First-principles data

Q: What does MACE-MPA-0 (machine-learned potential) give for Sc$_{10}$MnRu (P$\bar{1}$, No. 2)?
A: The bulk modulus K is 51 GPa.

Task: estimate the PET-OMAD-S (machine-learned potential) result for PdLi$_4$ (Immm, No. 71).
Answer: lowest optical-branch frequency at the BZ center (negative for an imaginary mode) 87.08 1/cm

Q: What does PBEsol give for Hf$_3$NiN (Cmcm, No. 63)?
A: The atomic volume is 15 Å^3/atom.

Task: estimate the r2SCAN result for CSi$_4$ (I$\bar{4}$m2, No. 119).
Answer: atomic volume 16 Å^3/atom

Q: What does r2SCAN+rVV10 give for LaCoSn$_6$ (P4/mmm, No. 123) (at a pressure of 1.5 GPa)?
A: The electronic density of states near the Fermi level (within about 0.2 eV) is 0.791 states/eV per atom.

Task: estimate the PBEsol result for Ag$_2$MnF$_6$ (C2/m, No. 12) (remark: without LO-TO splitting).
Answer: top zone-centre optical mode 548 1/cm

Task: estimate the r2SCAN result for AuAgSn$_4$ (C2/m, No. 12).
Answer: atomic volume 24 Å^3/atom

Q: What does r2SCANh give for ilmenite-type nickel titanium oxide (at a pressure of 8 GPa)?
A: The maximum local spin moment is 1.685 μ_B.
When NiTiO3 (trigonal, R-3) at ambient pressure is measured, the ordered moment is 2.2 μB (for Ni, 4.2 K).

Task: estimate the PBEsol result for Ag3CrF7 (Cm) (on the lattice of Ag3TiF7).
Answer: electronic density of states near the Fermi level (within about 0.4 eV) 0.430 states/eV per atom, spin polarization near E$_F$ 80.43 % and maximum local spin moment 1.848 μ_B

Q: What does r2SCAN give for CsMnFeO$_6$ (P$\bar{3}$1m, No. 162) (remark: not the ground state)?
A: The net magnetic moment μ is 0.4 μB per atom.

Q: What does PBEsol give for Ca$_3$Cd$_2$AsP$_3$ (Cm, No. 8)?
A: The atomic volume is 22 Å^3/atom.

Task: estimate the MACE-MPA-0 (machine-learned potential) result for PbTiTeO$_6$ (P$\bar{6}$c2, No. 188).
Answer: c$_{44}$ 21.26 GPa, ν$_H$ 0.330, longitudinal sound velocity v$_l$ (polycrystalline) 4.694 km/s, transverse acoustic velocity v$_T$ in polycrystalline form 2.365 km/s and Debye temperature Θ$_D$ from the average sound velocity 322.5 K